DFT results

formula	case	theory	remark	log₁₀ of the forward rate constant kf (s⁻¹) at 200 °C	log₁₀ of the forward rate constant kf (s⁻¹) at 300 °C	log₁₀ of the forward rate constant kf (s⁻¹) at 400 °C	log10 of the site-normalized backward rate constant in s⁻¹ at unit coverages, 300 °C
C2* decomposition to 2 C* over ruthenium (0001)	-	harmonic transition-state theory on RPBE//rev-vdW-DF2	-	1.0	3.1	4.6	-2.8
reaction MoH(EtCp)* → Mo(EtCp)* + H* on Mo(110)	-	harmonic transition-state theory on r2SCAN+rVV10//rev-vdW-DF2	the same calculation in rev-vdW-DF2 missed its lab check on barriers	7.0	8.2	9.1	8.5
CHCHO* dissociation to CHCO* + H* at the (211) surface of rhodium	-	harmonic transition-state theory on RPBE//rev-vdW-DF2	-	2.4	4.3	5.6	0.5
Ir(cyclo[C(CH2)CHCHCHCH])(chd)* → Ir(chd)* + cyclo[C(CH2)CHCHCHCH]* on Ir(111)	chd: 1,3-cyclohexadiene	harmonic transition-state theory on rev-vdW-DF2	this method missed its lab check on barriers	10.1	10.7	11.1	4.1